Formula; Symmetry; Case; Theory; Remark; Indium-115 isotropic HFC constant [MHz]; Anisotropic ¹¹⁵In hyperfine interaction constant b (A∥ = a + 2b) [MHz]
bixbyite In2O3; Ia-3; Mg on In's site, charge +1, spin 1, on the In site with 6 O at a mean 2.19 Å, about C1 symmetry, nucleus: In with 5 O at 2.08 to 2.20 Å, 2.53 Å from the atom with the most spin; r²SCAN on HSE06 geometries; "a lower, rearranged state exists; the isotropic part lacks core polarization"; -125; 1.06
InGaZnO4; P2/m; W on In's site next to a vacancy of In, Ga and Zn ordered in rows, charge +1, spin 1/2, on the In site with 6 O at a mean 2.19 Å and the In site with 6 O at a mean 2.19 Å, about C1 symmetry, nucleus: In with 6 O at 2.09 to 2.28 Å, 2.23 Å from the atom with the most spin; PBEsol on HSE06 geometries; the isotropic part lacks core polarization; -86.4; -1.65